Simulation summary

r2SCAN meta-GGA predicts that ordered Mg1.5Hg1.5Pd [P-62m] has an absorptive part ε_2 of the interband dielectric function averaged from 800 to 2500 nm of 64.
r2SCAN meta-GGA gives Ti3Mo3Sb2 [R32] an absorptive part ε_2 of the interband dielectric function averaged from 800 to 2500 nm of 46.